tetragonal Zr-Au-In compound Zr3Au2In (space group P4/mmm, No. 123) was studied in r²SCAN+SOC, where its density of states within about 0.4 eV of the Fermi level equals 0.855 states/eV per atom.
Within MS-PBEl, a sheet of monoclinic tin zinc sulfide SnZnS2 (space group Cm, No. 8) (1-layer-thick film) (remark: doubtful) is found to have an electron affinity of 3.8 eV.
Within DFT-r2SCAN, a neutral C monovacancy (V_C) in rhombohedral Ti5Al2CN2 (space group R-3m, No. 166) (40-atom supercell) is found to have a density of states within about 0.4 eV of the Fermi level of 0.488 states/eV per atom.
In-site Tl (Tl_In) in tetragonal Mg-In-Ga compound MgIn2Ga2 (space group P4/mbm, No. 127) (1-in-12 replacement) was studied in DFT-r2SCAN, where its lattice constant a equals 7.242 Å, its lattice constant c equals 4.239 Å, its mean distance from the doped site to its 6 nearest neighbours equals 3.142 Å and its change in volume per atom equals 0.737 %.
Pd-site Li (Li_Pd) in cubic Pd-Zn compound PdZn7 (space group Fm-3m, No. 225) (1-in-4 replacement) was studied in MS1 (remark: doubtful: it includes the strain energy of another functional's geometry), where its substitution energy equals 0.8 eV.
monoclinic NbSnTe3Se (space group Pm, No. 6) was studied in r²SCAN+rVV10, where its density of states within about 0.4 eV of the Fermi level equals 0.387 states/eV per atom.
trigonal SrCuO6I (space group P312, No. 149) was studied in PBEsol+DMFT, where its largest lasting moment of a d shell in the paramagnet equals 1.564 μB and its largest instantaneous moment of a d shell equals 1.657 μB.
A neutral Se monovacancy (V_Se) (site 3 of 4) in rhombohedral CdZnSSe (space group R3m, No. 160) (48-atom cell, μi = μi(pure element)) was studied in DFT-PBEsol, where its formation energy equals 1.9 eV.
Within DFT (LDA), monoclinic bismuth aluminum oxide BiAl3O6 (space group C2, No. 5) (remark: doubtful: it includes the strain energy of another functional's geometry) is found to have a formation energy of -2.7 eV/atom.
tetragonal magnesium nickel phosphide MgNiP (space group P4/nmm, No. 129) was studied in DFT-PBEsol (remark: without LO-TO splitting), where its highest zone-center phonon frequency equals 354 cm-1.
Within EAM (force field), a tetragonal Co-Cu-Al compound Co2CuAl4(101) slab (space group I4/mmm, No. 139) (d_slab = 11.0 Å) is found to have a surface energy of 1.4 J/m2.
Within PET-MAD-S 1.6 (machine-learned potential), the (10-10) surface of Hf2AlC MAX phase (space group P63/mmc) (5.6 Å film) is found to have a surface energy of 2.5 J/m2.
Within DFT-r2SCAN, a tetragonal Fe-Pt-Pd-Ni compound Fe5PtPd3Ni(110) slab (space group P4mm, No. 99) (d_slab = 7.5 Å) is found to have a work function of 4.6 eV.
A (110) film of ScRu2Bi (about 9 Å thick) was studied in DFT-PBEsol, where its work function equals 4.1 eV.
Within vdW-DF2, a tetragonal Ta-Rh-Ga compound TaRh2Ga(110) slab (space group P4/mmm, No. 123) (d_slab = 6.1 Å) is found to have a density of states within about 0.2 eV of the Fermi level of 0.671 states/eV per atom.
tetragonal Mg-Pd-In compound Mg5Pd4In4 (space group I4/m, No. 87) was studied in DFT-r2SCAN, where its lattice constant a equals 12.19 Å, its lattice constant c equals 3.459 Å, its density equals 6.506 g/cm³, its mean distance to the nearest neighbour equals 2.720 Å and its shortest distance between two atoms equals 2.709 Å.
A neutral P-on-B antisite (P_B) (site 1 of 4) in trigonal B4P3As (space group P3m1, No. 156) (32-atom cell, μi = μi(pure element)) was studied in DFT-PBEsol (remark: doubtful), where its formation energy equals 3.0 eV.
The (110) surface of HfZr3Pd2 (space group P4mm) (9.3 Å film) was studied in DFT-PBEsol, where its work function equals 3.9 eV.
Within DFT-PBEsol, tetragonal Mn-Fe-Al compound MnFe4Al3 (space group P4/mmm, No. 123) is found to have a formation energy of -0.3 eV/atom.
Within BLYP, a neutral Al-on-Au antisite in Sr2Au2Al (space group Fdd2) (30-atom cell) is found to have a density of states within about 0.4 eV of the Fermi level of 0.574 states/eV per atom.
Within DFT-PBEsol, Si-site B (B_Si) (site 1 of 2) in tetragonal MoSi7C8 (space group I-4m2, No. 119) (1-in-14 replacement) is found to have a density of states within about 0.4 eV of the Fermi level of 0.195 states/eV per atom, a spin polarisation near the Fermi level of 4.18 %, a net spin moment of the cell of 2.317 μB and a largest spin moment on one atom of 0.574 μB.
Within DFT-r2SCAN, a tetragonal Nb-W-Mo compound NbWMo3(100) slab (space group I4mm, No. 107) (d_slab = 7.9 Å) is found to have a mean distance to the nearest neighbour of 2.648 Å, a distance between the film's outermost nuclei of 6.187 Å and a shortest distance between two atoms of 2.535 Å.
A sheet of rhombohedral magnesium iodide (space group R-3m, No. 166) (3-layer) was studied in HSE06+D3, where its theoretical band gap equals 4.5 eV.
Within DFT (LDA), a neutral Sn-on-Ge antisite (next to 1 Se and 5 Te) in Sn2Ge4SeTe5 (space group Pm) (24-atom cell) is found to have a theoretical gap between filled and empty levels of 0.098 eV.
cubic ferrosoferric oxide was studied in DFT-r2SCAN, where its lattice constant a equals 8.451 Å. Experimentally, it has a = 8.395 Å (magnetite, polycrystal, synthetic, Bridgman-grown).
Within DFT-PBEsol, orthorhombic V-Ni compound VNi5 (space group Cmmm, No. 65) is found to have a volume of 11 Å³/atom.
The (11-20) surface of CsBr3 (space group R-3m) (16.0 Å film) was studied in r²SCAN+D3(BJ)-ATM+SOC, where its ionization energy equals 6.4 eV.
Within DFT-r2SCAN, hexagonal lanthanum palladium nickel antimonide La2PdNiSb2 (space group P-6m2, No. 187) is found to have a volume of 25 Å³/atom.
The (010) surface of BaAuBiSe3 (space group P21/m) (4.2 Å film) was studied in DFT-PBEsol (remark: doubtful: the cells may differ in a second way, such as a distortion that only some of them made, so their differences needn't come from the stated change), where its ionization energy equals 4.8 eV.
Within DFT-PBEsol, orthorhombic barium strontium zirconium oxide BaSr5ZrO8 (space group Immm, No. 71) is found to have a mean electron effective mass of 0.65 m_e.
Nb-site Bi (Bi_Nb) in orthorhombic tantalum niobium molybdenum sulfide TaNbMo2S8 (space group Pmm2, No. 25) (1-in-4 replacement) was studied in HSEsol, where its density of states within about 0.4 eV of the Fermi level equals 0.155 states/eV per atom.
cubic manganese iron germanide MnFe4Ge3 (space group Im-3m, No. 229) was studied in rVV10, where its formation energy equals 0.0 eV/atom.